ZrHf2LiSe6 in P-31m, (0001) facet
functional: r²SCAN
surface energy γ: 0.17 J/m^2

Pt3Pd4Ni2 in I4/mmm, (001) facet
functional: r²SCAN
surface energy γ: 1.73 J/m^2

PbAl3Au2 in P-3m1, (0001) facet
functional: r²SCAN
surface energy γ: 0.24 J/m^2

PtHo2 in Pnma, (011) facet
functional: r²SCAN
surface energy γ: 1.24 J/m^2